Computed values

DFT-r2SCAN run on zinc-blende AlSb, substitutional C impurity at the Al site (C_Al), charge state -1 finished: direction-independent on-site spring constant k of carbon = 7.8 eV/Å²